First-principles data

| Crystal | System | Functional | Al-P bond distance (bond to the leaving group) [Å] |
|---|---|---|---|
| the second intermediate in the aqueous cleavage of the Al-P bond of AlCl2(H2O)-PH2 (a cluster model of AlP) by HCl | 3 further explicit waters, etchant at 1 mol/L, its parts already together, a path on which the metal first binds the new group; at this point: with the bond whole and a new group other than water on the metal | B3LYP-D4/C-PCM | 2.547 |